Crystal & Space group & System & Method & Result \\
\hline
hexagonal Ni$_6$InSb (nickel indium antimonide) & P$\bar{6}$m2, No. 187 & neutral Ni vacancy (V$_{Ni}$) (site 1 of 2), supercell of 24 atoms & r2SCAN+rVV10 & density of states N(E) averaged over approximately E$_F$ ± 0.4 eV 0.865 states/eV per atom \\
tetragonal intermetallic Ti$_2$ZrCo$_3$ & P4/mmm, No. 123 & - & HSE12 & density of states N(E) averaged over approximately E$_F$ ± 0.4 eV 0.404 states/eV per atom \\
triclinic Zr$_5$N$_2$ (zirconium nitride) & P$\bar{1}$, No. 2 & - & HSE06 & density of states N(E) averaged over approximately E$_F$ ± 0.4 eV 0.464 states/eV per atom \\
tetragonal ordered Hf$_2$In$_{0.5}$Ga$_{0.5}$ & P4/mcc, No. 124 & neutral In vacancy (V$_{In}$), supercell of 24 atoms & r2SCAN+SOC & density of states N(E) averaged over approximately E$_F$ ± 0.4 eV 0.885 states/eV per atom \\
monoclinic BaAuSbSe$_3$ & P2$_1$/m, No. 11 & - & r2SCAN+SOC & density of states N(E) averaged over approximately E$_F$ ± 0.4 eV 0.103 states/eV per atom \\
trigonal TiMoCN & P$\bar{3}$m1, No. 164 & - & r2SCAN & density of states N(E) averaged over approximately E$_F$ ± 0.4 eV 0.497 states/eV per atom \\
hexagonal intermetallic ScAuAl & P$\bar{6}$2c, No. 190 & substitutional Zn on the Au site (Zn$_{Au}$) (next to 6 Al and 3 Sc), 1 out of 12 & PBEsol & density of states N(E) averaged over approximately E$_F$ ± 0.4 eV 0.426 states/eV per atom \\
tetragonal HfWO$_4$ (hafnium tungsten oxide) & I4$_1$md, No. 109 & - & mBEEF & density of states N(E) averaged over approximately E$_F$ ± 0.4 eV 0.369 states/eV per atom \\
hexagonal intermetallic Ti$_3$PdPt$_2$In$_3$ & P$\bar{6}$, No. 174 & - & r2SCAN & density of states N(E) averaged over approximately E$_F$ ± 0.4 eV 0.454 states/eV per atom; spin polarisation of the electronic states near the Fermi level 25.56 %; G$_{VRH}$ 54.99 GPa; VRH Young's modulus 146.0 GPa; largest local magnetic moment (spin contribution) 0.543 μB; Poisson's ratio (Voigt–Reuss–Hill average) 0.328 \\
tetragonal Ti$_5$Se$_4$ (titanium selenide) & I4/m, No. 87 & - & PBEsol+U & density of states N(E) averaged over approximately E$_F$ ± 0.4 eV 0.743 states/eV per atom \\
Y2Au4ZnGa3 & C222 & Pd substituting for Au (site 2 of 3), 1 in 12 & HSEsol & density of states N(E) averaged over approximately E$_F$ ± 0.4 eV 0.383 states/eV per atom \\
monoclinic intermetallic Co$_5$PtNi$_2$ & Cm, No. 8 & - & PBEsol & density of states N(E) averaged over approximately E$_F$ ± 0.4 eV 1.129 states/eV per atom; spin polarisation of the electronic states near the Fermi level -61.27 %; largest local magnetic moment (spin contribution) 1.763 μB \\
Ti2NbRu6Al3 & P-3m1 & neutral Nb-on-Ru antisite (next to 4 Al, 3 Nb and 1 Ti), 36-atom cell & OFR2 & density of states N(E) averaged over approximately E$_F$ ± 0.4 eV 0.561 states/eV per atom \\
tetragonal Hf$_4$ZrC$_2$N$_3$ & I4mm, No. 107 & - & PBEsol & density of states N(E) averaged over approximately E$_F$ ± 0.4 eV 0.252 states/eV per atom \\
tetragonal intermetallic Pd$_9$AgSn$_2$ & P4/mmm, No. 123 & - & mBEEF & density of states N(E) averaged over approximately E$_F$ ± 0.4 eV 0.742 states/eV per atom \\
tetragonal intermetallic MnPd$_2$Au & P4/mmm, No. 123 & substitutional Mg on the Mn site (Mg$_{Mn}$), 25% Mg doping & HSE06 & density of states N(E) averaged over approximately E$_F$ ± 0.4 eV 0.263 states/eV per atom; spin polarisation of the electronic states near the Fermi level -5.08 %; total spin moment per cell 13.92 μB; largest local magnetic moment (spin contribution) 4.531 μB \\